Computed values

| Compound | Symmetry | Case | Theory | Remark | Substitution energy [eV] |
|---|---|---|---|---|---|
| Mn1 Rb2 Se2 | Ibam, no. 72 | Na_Rb center, 1 in 12 | MACE-MPA-0 (machine-learned potential) | not the ground state | 0.48 |
| Ga4AlAs4Sb | R3m | Zn substituting for Al, 1 in 4 | vdW-DF2 | doubtful: it includes the strain energy of another functional's geometry | 0.98 |
| S1 Se1 Te2 W2 | P3m1, no. 156 | P_S center, 1 in 4 | LAK | doubtful: it includes the strain energy of another functional's geometry | 1.38 |
| rhombohedral bismuth | R-3m, no. 166 | Pb_Bi center, 1 in 32 | DFT (LDA) | doubtful | 0.25 |